First-principles data

- SrCaGaSbO6 (space group I-4): MACE-MPA-0 (machine-learned potential) (remark: doubtful: the cell and its end members may not have kept one structure) E_mix (ref. Sr₂GaSbO₆ and Ca₂GaSbO₆, both I4/m) 3.214 meV/atom